First-principles data

PBEsol on r2SCAN geometries gives one impact of a neutral 50 eV Ar atom on bare Si(100), with buckled dimers (p(2×2)) (incident along the normal, on a line that passes 1.79 Å from Si at the top and 0.84 Å from Si 1.4 Å below the top, slab at 0 K, at the moment of the greatest force on the projectile) (remark: not checked against measurements; one trajectory, not a mean) a potential energy with respect to the substrate at rest and the projectile at infinite separation of 14.68 eV.

r²SCAN predicts that an O atom (bonded to 4 Zn; 2.03 Å from the defect) at interstitial H (charge -1; as a hydroxyl; nearest metals Zn at 2.3 Å, Zn at 2.5 Å, Zn at 2.6 Å, In at 2.7 Å and Zn at 3.0 Å) in amorphous In-Zn oxide (In:Zn = 1:3) (remark: not checked against measurements; a learned potential made the glass; it may ionize in a larger cell; metals trap two of the electrons, and in HSE06 such forms are almost never as stable as charge +1; without the cell's charged background, about 0.2 eV higher per unit of positive charge; with the core hole its sign may differ) has an initial-state O 1s core-level shift (CLS) from the mean O binding energy in the defect-free film of -0.37 eV and an initial-state O 1s core-level binding energy shift relative to the same atom in the defect-free structure of -0.74 eV.

r2SCAN+rVV10//rev-vdW-DF2 predicts that C2 on Ni/Si-terminated NiSi(111) with 13.0 preadsorbed Si atoms per nm² (A = 1.16 nm²) (remark: the same calculation in rev-vdW-DF2 missed its lab check on clean surfaces; the surface itself rearranges) has an E_f (vs. CH4(g), H2(g)) of 4.61 eV and an E_ads − E_ads(clean surface), positive if weaker of 0.82 eV.

ωB97M-V//ωB97X-D3(BJ) predicts that gaseous GaI3 (name: gallium triiodide) has an I 5p weight in the hole orbital created by vertical ionization of 99 % and a hole-orbital RMS radius (vertical ionisation) of 2.2 Å.